Calculations on gaseous TiCp(NMe2)⁻ (quartet, anion of: (cyclopentadienyl)(dimethylamido)titanium) with ωB97X-D3(BJ) (remark: a ground state's spin is unsure; more diffuse functions might bind the anion more) yield a Hirshfeld charge on the Ti atom of 0.03 e, a Hirshfeld charge on the cyclopentadienyl ligand of -0.56 e, a Hirshfeld charge on the dimethylamido ligand of -0.47 e, a Hirshfeld spin population on the Ti atom of 2.38, a Hirshfeld spin population on the cyclopentadienyl ligand of 0.50 and a Hirshfeld spin population on the dimethylamido ligand of 0.12.
Calculations on gaseous TiF⁺ (triplet, cation of: titanium monofluoride) with ωB97X-D3(BJ) yield a Hirshfeld charge on the Ti atom of 1.22 e, a Hirshfeld charge on the F atom of -0.22 e, a Hirshfeld spin population on the Ti atom of 1.98 and a Hirshfeld spin population on the F atom of 0.02.
With ωB97X-D3(BJ), we obtain for gaseous Ti(iPr)Cl3⁺ (doublet, cation of: trichloro(isopropyl)titanium) a Hirshfeld charge on the Ti atom of 0.50 e, a Hirshfeld charge on the isopropyl ligand of 0.55 e, a Hirshfeld charge on each Cl atom of -0.01 e, a Hirshfeld spin population on the Ti atom of 0.30, a Hirshfeld spin population on the isopropyl ligand of 0.71 and a Hirshfeld spin population on each Cl atom of -0.01.
With ωB97X-D3(BJ), we obtain for gaseous TiCp(NMe2)⁺ (doublet, rearranged, cation of: (cyclopentadienyl)(dimethylamido)titanium) a Hirshfeld charge on the Ti atom of 0.64 e and a Hirshfeld spin population on the Ti atom of 0.96.
With ωB97X-D3(BJ), we obtain for gaseous Ti(CH2SiMe3)Cl3⁺ (doublet, cation of: trichloro(trimethylsilylmethyl)titanium) (remark: the ion is at best metastable) a Hirshfeld charge on the Ti atom of 0.49 e, a Hirshfeld charge on the trimethylsilylmethyl ligand of 0.60 e, a Hirshfeld charge on each Cl atom of -0.03 e, a Hirshfeld spin population on the Ti atom of 0.20, a Hirshfeld spin population on the trimethylsilylmethyl ligand of 0.79 and a Hirshfeld spin population on each Cl atom of 0.00.
Calculations on gaseous TiCp (name: (cyclopentadienyl)titanium) with ωB97X-D3(BJ) (remark: a ground state's spin is unsure) yield a Hirshfeld charge on the Ti atom of 0.13 e, a Hirshfeld charge on the cyclopentadienyl ligand of -0.13 e, a Hirshfeld spin population on the Ti atom of 2.80 and a Hirshfeld spin population on the cyclopentadienyl ligand of 0.20.
Calculations on gaseous TiCl4(OH2)⁺ (doublet, cation of: aquatetrachlorotitanium) with ωB97X-D3(BJ) yield a Hirshfeld charge on the Ti atom of 0.47 e, a least positive Hirshfeld charge on one Cl atom of -0.01 e, a most positive Hirshfeld charge on one Cl atom of 0.12 e, a Hirshfeld charge on the aqua ligand of 0.34 e, a Hirshfeld spin population on the Ti atom of 0.00 and a lowest Hirshfeld spin population on one Cl atom of 0.00.
Calculations on gaseous TiCl3(OtBu) (name: (tert-butoxo)trichlorotitanium) with ωB97X-D3(BJ) yield a Hirshfeld charge on the Ti atom of 0.47 e, a Hirshfeld charge on each Cl atom of -0.16 e and a Hirshfeld charge on the tert-butoxo ligand of 0.02 e.
With ωB97X-D3(BJ), we obtain for gaseous TiF2Cl⁺ (singlet, cation of: chlorodifluorotitanium) a Hirshfeld charge on the Ti atom of 1.12 e, a Hirshfeld charge on each F atom of -0.11 e and a Hirshfeld charge on the Cl atom of 0.09 e.
With ωB97X-D3(BJ), we obtain for gaseous Ti(allyl)Cl3⁻ (doublet, anion of: (allyl)trichlorotitanium) a Hirshfeld charge on the Ti atom of 0.26 e, a Hirshfeld charge on the allyl ligand of -0.24 e, a least positive Hirshfeld charge on one Cl atom of -0.35 e, a most positive Hirshfeld charge on one Cl atom of -0.33 e, a Hirshfeld spin population on the Ti atom of 0.86 and a Hirshfeld spin population on the allyl ligand of 0.06.
With ωB97X-D3(BJ), we obtain for gaseous TiF3(OH)⁻ (doublet, anion of: trifluoro(hydroxo)titanium) a Hirshfeld charge on the Ti atom of 0.44 e, a Hirshfeld charge on each F atom of -0.37 e, a Hirshfeld charge on the hydroxo ligand of -0.33 e, a Hirshfeld spin population on the Ti atom of 0.90, a Hirshfeld spin population on each F atom of 0.03 and a Hirshfeld spin population on the hydroxo ligand of 0.03.
Calculations on gaseous TiOBr2⁺ (doublet, cation of: dibromooxotitanium) with ωB97X-D3(BJ) yield a Hirshfeld charge on the Ti atom of 0.90 e, a Hirshfeld charge on the O atom of -0.24 e, a Hirshfeld charge on each Br atom of 0.17 e, a Hirshfeld spin population on the Ti atom of 0.00, a Hirshfeld spin population on the O atom of 0.00 and a Hirshfeld spin population on each Br atom of 0.50.
Calculations on gaseous Ti(SiH3)Cl3 (name: trichloro(silyl)titanium) with ωB97X-D3(BJ) yield a Hirshfeld charge on the Ti atom of 0.35 e, a Hirshfeld charge on the silyl ligand of 0.01 e and a Hirshfeld charge on each Cl atom of -0.12 e.
Calculations on gaseous TiHCl2 (name: dichlorohydridotitanium) with ωB97X-D3(BJ) yield a Hirshfeld charge on the Ti atom of 0.51 e, a Hirshfeld charge on the H atom of -0.15 e, a Hirshfeld charge on each Cl atom of -0.18 e, a Hirshfeld spin population on the Ti atom of 1.01, a Hirshfeld spin population on the H atom of -0.02 and a Hirshfeld spin population on each Cl atom of 0.00.
With ωB97X-D3(BJ), we obtain for gaseous TiCpF2 (name: (cyclopentadienyl)difluorotitanium) a Hirshfeld charge on the Ti atom of 0.52 e, a Hirshfeld charge on the cyclopentadienyl ligand of 0.05 e, a Hirshfeld charge on each F atom of -0.28 e, a Hirshfeld spin population on the Ti atom of 0.94, a Hirshfeld spin population on the cyclopentadienyl ligand of 0.06 and a Hirshfeld spin population on each F atom of 0.00.
Calculations on gaseous TiF4(C2H4)⁺ (doublet, in loosely held pieces, cation of: (ethylene)tetrafluorotitanium) with ωB97X-D3(BJ) yield a Hirshfeld charge on the Ti atom of 0.89 e, a least positive Hirshfeld charge on one F atom of -0.18 e, a most positive Hirshfeld charge on one F atom of -0.17 e, a Hirshfeld spin population on the Ti atom of 0.01, a lowest Hirshfeld spin population on one F atom of 0.00 and a highest Hirshfeld spin population on one F atom of 0.06.
With ωB97X-D3(BJ), we obtain for gaseous TiOI⁻ (triplet, anion of: iodooxotitanium) a Hirshfeld charge on the Ti atom of -0.03 e, a Hirshfeld charge on the O atom of -0.54 e, a Hirshfeld charge on the I atom of -0.43 e, a Hirshfeld spin population on the Ti atom of 1.98, a Hirshfeld spin population on the O atom of -0.04 and a Hirshfeld spin population on the I atom of 0.06.
With ωB97X-D3(BJ), we obtain for gaseous TiF4(SMe2)⁺ (doublet, in loosely held pieces, cation of: (dimethyl sulfide)tetrafluorotitanium) a Hirshfeld charge on the Ti atom of 0.86 e, a least positive Hirshfeld charge on one F atom of -0.23 e, a most positive Hirshfeld charge on one F atom of -0.19 e, a Hirshfeld spin population on the Ti atom of 0.00, a lowest Hirshfeld spin population on one F atom of 0.00 and a highest Hirshfeld spin population on one F atom of 0.02.
With ωB97X-D3(BJ), we obtain for gaseous TiCp(NMe2)3⁺ (doublet, cation of: (cyclopentadienyl)tris(dimethylamido)titanium) a Hirshfeld charge on the Ti atom of 0.43 e, a Hirshfeld charge on the cyclopentadienyl ligand of 0.17 e, a least positive Hirshfeld charge on one dimethylamido ligand of 0.01 e, a most positive Hirshfeld charge on one dimethylamido ligand of 0.35 e, a Hirshfeld spin population on the Ti atom of -0.05 and a Hirshfeld spin population on the cyclopentadienyl ligand of 0.07.
Calculations on gaseous TiMe2 (name: dimethyltitanium) with ωB97X-D3(BJ) yield a Hirshfeld charge on the Ti atom of 0.48 e, a Hirshfeld charge on each methyl ligand of -0.24 e, a Hirshfeld spin population on the Ti atom of 1.97 and a Hirshfeld spin population on each methyl ligand of 0.02.
Calculations on gaseous TiHCl3⁺ (doublet, rearranged, cation of: trichlorohydridotitanium) with ωB97X-D3(BJ) yield a Hirshfeld charge on the Ti atom of 0.69 e, a Hirshfeld charge on the H atom of 0.21 e, a least positive Hirshfeld charge on one Cl atom of -0.05 e, a most positive Hirshfeld charge on one Cl atom of 0.18 e, a Hirshfeld spin population on the Ti atom of 0.99 and a Hirshfeld spin population on the H atom of 0.00.
With ωB97X-D3(BJ), we obtain for gaseous TiCl2Br⁻ (triplet, anion of: bromodichlorotitanium) a Hirshfeld charge on the Ti atom of 0.15 e, a least positive Hirshfeld charge on one Cl atom of -0.39 e, a most positive Hirshfeld charge on one Cl atom of -0.36 e, a Hirshfeld charge on the Br atom of -0.40 e, a Hirshfeld spin population on the Ti atom of 1.88 and a lowest Hirshfeld spin population on one Cl atom of 0.02.
Calculations on gaseous TiF4(py)⁺ (doublet, in loosely held pieces, cation of: tetrafluoro(pyridine)titanium) with ωB97X-D3(BJ) yield a Hirshfeld charge on the Ti atom of 0.86 e, a least positive Hirshfeld charge on one F atom of -0.22 e, a most positive Hirshfeld charge on one F atom of -0.18 e, a Hirshfeld spin population on the Ti atom of 0.01, a lowest Hirshfeld spin population on one F atom of 0.00 and a highest Hirshfeld spin population on one F atom of 0.01.
Calculations on gaseous TiCp(NMe2)3⁻ (doublet, anion of: (cyclopentadienyl)tris(dimethylamido)titanium) with ωB97X-D3(BJ) yield a Hirshfeld charge on the Ti atom of 0.38 e, a Hirshfeld charge on the cyclopentadienyl ligand of -0.33 e, a least positive Hirshfeld charge on one dimethylamido ligand of -0.35 e, a most positive Hirshfeld charge on one dimethylamido ligand of -0.34 e, a Hirshfeld spin population on the Ti atom of 0.86 and a Hirshfeld spin population on the cyclopentadienyl ligand of 0.06.
Calculations on gaseous TiF4 (name: titanium tetrafluoride) with ωB97X-D3(BJ) yield a Hirshfeld charge on the Ti atom of 0.84 e and a Hirshfeld charge on each F atom of -0.21 e.
Calculations on gaseous TiCl3(NMe2)⁺ (doublet, cation of: trichloro(dimethylamido)titanium) with ωB97X-D3(BJ) yield a Hirshfeld charge on the Ti atom of 0.53 e, a Hirshfeld charge on each Cl atom of -0.02 e, a Hirshfeld charge on the dimethylamido ligand of 0.53 e, a Hirshfeld spin population on the Ti atom of 0.02, a Hirshfeld spin population on each Cl atom of 0.02 and a Hirshfeld spin population on the dimethylamido ligand of 0.93.
Calculations on gaseous TiCpBr2⁺ (singlet, cation of: dibromo(cyclopentadienyl)titanium) with ωB97X-D3(BJ) yield a Hirshfeld charge on the Ti atom of 0.53 e, a Hirshfeld charge on the cyclopentadienyl ligand of 0.46 e and a Hirshfeld charge on each Br atom of 0.01 e.
Calculations on gaseous TiCl4(CO)⁺ (doublet, cation of: carbonyltetrachlorotitanium) with ωB97X-D3(BJ) yield a Hirshfeld charge on the Ti atom of 0.46 e, a least positive Hirshfeld charge on one Cl atom of 0.03 e, a most positive Hirshfeld charge on one Cl atom of 0.13 e, a Hirshfeld charge on the carbonyl ligand of 0.25 e, a Hirshfeld spin population on the Ti atom of 0.00 and a lowest Hirshfeld spin population on one Cl atom of 0.00.
With ωB97X-D3(BJ), we obtain for gaseous TiCl(NMe2)2⁻ (triplet, anion of: chlorobis(dimethylamido)titanium) (remark: a ground state's spin is unsure) a Hirshfeld charge on the Ti atom of 0.20 e, a Hirshfeld charge on the Cl atom of -0.43 e, a least positive Hirshfeld charge on one dimethylamido ligand of -0.40 e, a most positive Hirshfeld charge on one dimethylamido ligand of -0.38 e, a Hirshfeld spin population on the Ti atom of 1.82 and a Hirshfeld spin population on the Cl atom of 0.04.
Calculations on gaseous Ti(SH) (name: (sulfanyl)titanium) with ωB97X-D3(BJ) yield a Hirshfeld charge on the Ti atom of 0.27 e, a Hirshfeld charge on the sulfanyl ligand of -0.27 e, a Hirshfeld spin population on the Ti atom of 2.94 and a Hirshfeld spin population on the sulfanyl ligand of 0.06.
Calculations on gaseous TiCl3(OtBu)⁺ (doublet, cation of: (tert-butoxo)trichlorotitanium) with ωB97X-D3(BJ) (remark: the ion is at best metastable) yield a Hirshfeld charge on the Ti atom of 0.53 e, a least positive Hirshfeld charge on one Cl atom of -0.05 e, a most positive Hirshfeld charge on one Cl atom of -0.03 e, a Hirshfeld charge on the tert-butoxo ligand of 0.59 e, a Hirshfeld spin population on the Ti atom of 0.01 and a lowest Hirshfeld spin population on one Cl atom of 0.00.
Calculations on gaseous Ti(NCO)(OMe)3 (name: (isocyanato)trimethoxotitanium) with ωB97X-D3(BJ) yield a Hirshfeld charge on the Ti atom of 0.69 e, a Hirshfeld charge on the isocyanato ligand of -0.32 e and a Hirshfeld charge on each methoxo ligand of -0.12 e.